Computed values

## Sn2Se3S(1 0 -1) surface (space group P-1), outermost layer 2 Se (out of Sn2Se3), subsurface Sn2Se (out of Sn2Se3) and S, from the bulk band edges
r2SCAN+rVV10 results
E_vac − E_VBM: 6.65 eV

## Ca2Ni3O8 (space group C2/m), (310) surface, ending in O over O and Ni, from the bulk band edges
HSE results
E_vac − E_VBM: 6.66 eV

## Ba5V5O14(10-10) surface (space group P-3m1), outermost layer Ba2VO (out of Ba2VO2), subsurface O, from the bulk band edges
r²SCAN results
E_vac − E_VBM: 2.14 eV

## ZrVF6(1 0 0) surface (space group Fm-3m), outermost layer a half-occupied layer of F, subsurface ZrVF4, 2 F and ZrVF4, from the bulk band edges
r2SCAN+U results
E_vac − E_VBM: 5.25 eV

## Rb3MnH5(1 0 1) surface (space group I4/mcm), outermost layer a half-occupied layer of H, subsurface H and Rb, from the bulk band edges
r²SCAN results
E_vac − E_VBM: 4.43 eV

## In2SbP (space group I-42d), (110) surface, ending in In over SbP, from the bulk band edges
HSE results
E_vac − E_VBM: 5.11 eV

## Y2ScN3(1 0 1) surface (space group Immm), outermost layer YN, subsurface ScN, from the bulk band edges
HSE results
E_vac − E_VBM: 3.61 eV

## rhombohedral double perovskite lanthanum nickel manganite(10-11) surface, outermost layer a half-occupied layer of Ni, subsurface O, from the bulk band edges
r2SCAN+U results
E_vac − E_VBM: 4.34 eV

## V2P4S13(1 0 -1) surface (space group P-1), outermost layer 7 S, subsurface 2 S, from the bulk band edges
HSE results
E_vac − E_VBM: 6.69 eV

## Cd2TeSe (space group P3m1), (10-12) surface, ending in half a plane of Se over Cd, from the bulk band edges
r2SCAN+rVV10 results
E_vac − E_VBM: 6.20 eV

## SmCuS2(1 0 2) surface (space group P2_1/c), outermost layer Cu, subsurface Sm, from the bulk band edges
r²SCAN results
remark: 4f levels left out
E_vac − E_VBM: 4.73 eV

## Sr2BN2Cl(1 0 1) surface (space group Pnma), outermost layer Sr, subsurface N, Cl and B, from the bulk band edges
HSE results
E_vac − E_VBM: 3.64 eV

## HgZn3Te4(1 1 0) surface (space group Pmn2_1), outermost layer ZnTe, subsurface Te, from the bulk band edges
HSE results
E_vac − E_VBM: 5.45 eV

## RbScCr2O8 (space group P-3m1), (10-12) surface, ending in O over O and CrO2, from the bulk band edges
r²SCAN results
E_vac − E_VBM: 7.93 eV

## SrLu2O4 (space group Pnma), (100) surface, ending in half a plane of Sr over O, from the bulk band edges
HSE results
E_vac − E_VBM: 4.15 eV

## C10H8CoN2S2(1 1 -1) surface (space group C2/c), outermost layer H (out of CoH), subsurface C, N, H (out of CH), C, a half-occupied layer of C, H, C (out of CH), C, C4H4S2, CN, H, Co (out of CoH) and CoH, from the bulk band edges
r2SCAN+rVV10 results
E_vac − E_VBM: 5.82 eV